Li2GaMoO4 (P2/c) / r2SCAN+U / net moment: 0.00 μB/atom
monoclinic CaScAlSiO6 (P21/c, No. 14) / r²SCAN / net moment: 0.00 μB/atom
cubic VCo (Pm-3m, No. 221) / r²SCAN / net moment: 0.98 μB/atom
rhombohedral iron(III) fluoride (R-3c, No. 167) / HSE06 / net moment: 0.00 μB/atom
trigonal CsRe2N5 (P321, No. 150) / HSEsol / net moment: 0.00 μB/atom
rocksalt yttrium arsenide / r²SCAN / net moment: 0.00 μB/atom
triclinic CoAgSnGe2 (P1, No. 1) / r²SCAN / net moment: 0.00 μB/atom
orthorhombic scandium(III) telluride (Immm, No. 71) / r2SCAN+rVV10 / net moment: 0.00 μB/atom
CuPt3CrS5 (Imm2) / r2SCAN+rVV10 / net moment: 0.00 μB/atom
KNiCoSe2 (I-4m2) / PBEsol / net moment: 0.00 μB/atom
cubic Lu2BeO4 (Fd-3m, No. 227) / r²SCAN / net moment: 0.00 μB/atom
hexagonal Ti4PbSiC2 (P-6m2, No. 187) / r²SCAN / net moment: 0.00 μB/atom
cubic Y4RuCd (F-43m, No. 216) / r²SCAN / net moment: 0.00 μB/atom
tetragonal manganese disilicide (I4/mmm, No. 139) / r2SCAN+rVV10 / net moment: 0.00 μB/atom
BaSm2MnHPO2F2 (R3m) / r²SCAN (remark: 4f moments left out) / net moment: 0.00 μB/atom
monoclinic sodium hexafluoroantimonate (P21/c, No. 14) / r²SCAN / net moment: 0.00 μB/atom
tetragonal CaFeC (P42/nnm, No. 134) / r²SCAN / net moment: 0.00 μB/atom
orthorhombic Os3TaO8 (Immm, No. 71) / r²SCAN / net moment: 0.00 μB/atom
monoclinic La3As4 (P21/m, No. 11) / r2SCAN+rVV10 / net moment: 0.00 μB/atom
monoclinic ordered Ba0.5Sr0.5HfN2 (P21, No. 4) / r²SCAN / net moment: 0.00 μB/atom
cubic vanadium diselenide (Pa-3, No. 205) / r2SCAN+D4 / net moment: 1.00 μB/atom
rhombohedral Ag3Sn6As (R3m, No. 160) / r²SCAN / net moment: 0.00 μB/atom
triclinic BaAg4O3 (P-1, No. 2) / r²SCAN / net moment: 0.00 μB/atom
monoclinic Sr2AlGeRu2O10 (Pc, No. 7) / r2SCAN+U / net moment: 0.06 μB/atom
trigonal bismuth oxide (P31c, No. 159) / PBEsol / net moment: 0.00 μB/atom
hexagonal Cd2BeO3 (P63/mcm, No. 193) / r²SCAN / net moment: 0.00 μB/atom
triclinic TiSnWO7 (P-1, No. 2) / r²SCAN / net moment: 0.00 μB/atom
tetragonal Au5BO4 (P-42m, No. 111) / r²SCAN / net moment: 0.00 μB/atom
cubic Fr3OI (Pm-3m, No. 221) / r²SCAN / net moment: 0.00 μB/atom
rhombohedral CoAg6Sn (R-3m, No. 166) / r²SCAN / net moment: 0.00 μB/atom
Au3B7O13Cl (F-43c) / r²SCAN / net moment: 0.00 μB/atom
monoclinic Ga8C (P21, No. 4) / r²SCAN / net moment: 0.00 μB/atom